Computed values

formula	symmetry	system	method	result
SnGeSiN<sub>4</sub>	Pm	+4.5% biaxial strain in the (100) plane	PBE	longest distance from Sn to its first shell of neighbours 2.147 Å; strain normal to the (100) plane -4.102 %
PbSnGe<sub>2</sub>	Pmm2	-0.8% uniaxial strain along [001]	PBE	longest distance from Sn to its first shell of neighbours 2.907 Å; mean transverse strain 0.301 %
SnSi<sub>3</sub>O<sub>8</sub>	Cmmm	-2.4% uniaxial strain along [001]	LDA	longest distance from Sn to its first shell of neighbours 2.012 Å; mean transverse strain 0.762 %
Sn<sub>2</sub>SSe	Pmm2	-0.75% uniaxial strain along [001]	PBE	longest distance from Sn to its first shell of neighbours 3.227 Å; mean transverse strain 0.181 %
SnGaInO<sub>5</sub>	P2/m	-4.5% biaxial strain in the (001) plane	PBE	longest distance from Sn to its first shell of neighbours 2.178 Å; strain normal to the (001) plane 4.551 %
SnSiO<sub>4</sub>	C2	-0.8% uniaxial strain along [010]	PBEsol	longest distance from Sn to its first shell of neighbours 1.945 Å; mean transverse strain 0.247 %
Ni3Sn2Bi2	C2/m	+0.75% biaxial strain in the (001) plane	PBEsol	longest distance from Sn to its first shell of neighbours 2.777 Å; strain normal to the (001) plane -0.755 %
Sn<sub>2</sub>Co<sub>2</sub>MgS<sub>2</sub>	C2/m	-1.5% biaxial strain in the (001) plane	PBE	longest distance from Sn to its first shell of neighbours 3.055 Å; strain normal to the (001) plane 1.240 %